According to HISS, a tetragonal MnFeSn4(100) slab (I422) (d_slab = 12.9 Å) has a calculated band gap of 0.00 eV.
At the r²SCAN level, an orthorhombic Sc3Mn2PdGe3(010) slab (Amm2) (d_slab = 11.3 Å) (remark: not the ground state) shows a calculated band gap of 0.00 eV.
According to HISS, a monoclinic CdHg2Te3(010) slab (Cc) (d_slab = 13.8 Å) has an electron affinity of 4.20 eV.
At the r²SCAN level, the neutral point defect V_In in rhombohedral Pd5In (R32) (Pd-rich case, periodic cell with 24 atoms) shows a formation energy of 1.60 eV.
According to r²SCAN, SrSbO3 (C2/m) (remark: doubtful) has a hole mass (harmonic mean over directions) of 0.822 m_e.
According to TM, the (110) surface of NiB (I41/amd) (6.2 Å film) (remark: doubtful: it includes the strain energy of another functional's geometry) has a surface energy of 2.13 J/m2.
At the PBEsol0 level, monoclinic InAl3As3Sb (Cm) shows a calculated band gap of 1.55 eV.
According to r²SCAN, a rhombohedral MgY2CoO6(11-20) slab (R-3) (d_slab = 5.4 Å) has a magnetic moment of 0.30 μB/atom.